| formula | method | shortest distance across [Å] | interface dipole [eV] |
|---|---|---|---|
| Pm-3m NdCd(100) on Pnma GeS(001) | r2SCAN+rVV10 | 2.68 | -0.09 |
| Pd₃S(110) (Cmcm)/ZrMo₂O₈(001) (C2/c) stack | r2SCAN+rVV10 | 2.04 | -0.51 |